Simulation summary

With PBEsol, we obtain for Ru replacing Fe (RuFe) (next to 4 Fe and 8 Pt) in Fe5Pt2Ni3 (#123) (10% Ru doping) a density of states within about 0.4 eV of the Fermi level of 0.887 states/eV per atom, a spin polarisation near the Fermi level of -36.80 %, a net spin moment of the cell of 29.55 μB and a largest spin moment on one atom of 2.792 μB.
Calculations on S replacing As (SAs) in ordered GaAs0.25Sb0.75 (#160) (1/4 substitution) with r²SCAN+D3(BJ) yield a density of states within about 0.4 eV of the Fermi level of 0.082 states/eV per atom.
With PBE, we obtain for WSi2 (Fmmm) a density of states within about 0.4 eV of the Fermi level of 0.136 states/eV per atom, a Drude plasma energy (mean over directions) of 2.706 eV and a resistivity times mean free path, ρλ (mean over directions) of 48.69 10⁻¹⁶ Ω m². As measured, WSi2 (I4/mmm) has a plasma energy of 1.8 eV (along c, optical).
Calculations on a neutral H interstitial in AlB2-type HfB2 (P6/mmm) (24-atom cell) with PBE yield a density of states within about 0.4 eV of the Fermi level of 0.127 states/eV per atom.
With r2SCAN, we obtain for GdScSi2 (#38) a density of states within about 0.4 eV of the Fermi level of 0.512 states/eV per atom, a spin polarisation near the Fermi level of -4.08 % and a largest spin moment on one atom of 7.121 μB.
Calculations on Br replacing Se (BrSe) (site 3 of 3) in ordered TaS0.5Se1.5 (#156) (1/12 substitution) with r²SCAN+D3(BJ) yield a density of states within about 0.4 eV of the Fermi level of 0.508 states/eV per atom.
Calculations on a neutral Si-on-Ti antisite in TiSi (Cmmm) (32-atom cell) with PBE yield a density of states within about 0.4 eV of the Fermi level of 0.623 states/eV per atom.
With PBEsol, we obtain for PdPtGeSi (#99) a density of states within about 0.4 eV of the Fermi level of 0.209 states/eV per atom.
Calculations on SrEuGe4 (#119) with r2SCAN yield a density of states within about 0.4 eV of the Fermi level of 1.044 states/eV per atom, a spin polarisation near the Fermi level of 72.61 % and a largest spin moment on one atom of 6.478 μB.
Calculations on FeB-type TiB with r²SCAN+rVV10 yield a density of states within about 0.4 eV of the Fermi level of 0.486 states/eV per atom.
With PBEsol, we obtain for the neutral Nb vacancy (VNb) in ordered Ta0.5Nb0.5N (#187) (36-atom supercell) a density of states within about 0.4 eV of the Fermi level of 0.215 states/eV per atom.
With PBEsol+D3(BJ), we obtain for SiC (#5) a density of states within about 0.4 eV of the Fermi level of 0.196 states/eV per atom.
Calculations on Bi replacing Te (BiTe) (site 3 of 6) in ordered MoSe0.5Te1.5 (#6) (8.33% Bi doping) with LDA yield a density of states within about 0.4 eV of the Fermi level of 0.373 states/eV per atom.
With r2SCAN, we obtain for SrSi2 (#166) a density of states within about 0.4 eV of the Fermi level of 0.157 states/eV per atom.
Calculations on the neutral Al vacancy (VAl) (next to 6 Al, 2 Ni and 5 Pt) in Pt3NiAl4 (#146) (biaxial ε∥ = -0.5% in (0001) ({111} in cubic indices), 32 atoms/cell) with r2SCAN (remark: doubtful) yield a density of states within about 0.4 eV of the Fermi level of 0.357 states/eV per atom.
Calculations on Zn replacing Ca (ZnCa) in Pd5CaSe (#123) (1/4 substitution) with PBEsol yield a density of states within about 0.4 eV of the Fermi level of 0.356 states/eV per atom.